DFT results

crystal; symmetry; system; method; remark; surface energy [J/m²]
(211)-oriented Ge1 K2 Se3 surface; P-1, no. 2; -; r2SCAN; -; 0.1
V2AlC MAX phase; P63/mmc; (20-21) surface; r2SCAN; -; 2.4
(001)-oriented Ga7 Ge1 Ni2 Y2 surface; Amm2, no. 38; spin polarization neglected; r2SCAN; -; 1.1
(11-21)-oriented Sc6 Se1 Te2 surface; P-62m, no. 189; -; r2SCAN; -; 1.1
ZnRh2O4; Fd-3m; (211) surface; r2SCAN+rVV10; may be polar; 2.2
(100)-oriented Ir4 Pb13 Sr3 surface; Pm-3n, no. 223; -; r2SCAN; -; 0.6
MnRh2O4; Fd-3m; (111) surface; r2SCAN+U; -; 1.6
Pm2RhSi3; P6/mmm; (0001) surface; r2SCAN; -; 1.7
(001)-oriented Be1 Hg3 Te4 surface; I-42m, no. 121; -; r2SCAN+rVV10; -; 0.3
(10-11)-oriented Ru1 Tc1 surface; P-6m2, no. 187; -; r2SCAN; -; 3.2
(331)-oriented Pt1 Sn1 Zr1 surface; F-43m, no. 216; -; r2SCAN; may be polar; 1.9
(121)-oriented tetragonal double perovskite Ba2YTaO6 surface; -; -; r2SCAN; -; 1.4
(001)-oriented Fe11 Re1 Y1 surface; Imm2, no. 44; -; r2SCAN; -; 2.3
(112)-oriented B2 Co5 Si1 surface; I4/mcm, no. 140; -; r2SCAN; -; 2.4
chalcopyrite CuAlS2; I-42d; (101) surface; r2SCAN+rVV10; -; 0.8
(001)-oriented Ag1 F3 Li1 surface; Cmmm, no. 65; -; r2SCAN; -; 0.5
(0001)-oriented ilmenite-type LiAsO3 surface; -; -; r2SCAN+rVV10; -; 0.5
NaCuS2; P21/c; (10-1) surface; r2SCAN+rVV10; may be polar; 0.5
(110)-oriented Be3 Co4 Ta1 surface; P4/mmm, no. 123; spin polarization neglected; r2SCAN; -; 3.1
(121)-oriented ordered CdTe0.8Se0.2 surface; I-4, no. 82; -; r2SCAN+rVV10; -; 0.5
(0001)-oriented hexagonal MgB2 surface; -; -; r2SCAN; -; 2.1
(0001)-oriented Ir1 K1 Se2 surface; P-3m1, no. 164; -; r2SCAN; may be polar; 1.0
(11-26)-oriented F3 In1 surface; R-3c, no. 167; -; r2SCAN; -; 0.8
(116)-oriented chalcopyrite CdGeAs2 surface; I-42d, no. 122; -; r2SCAN; -; 0.6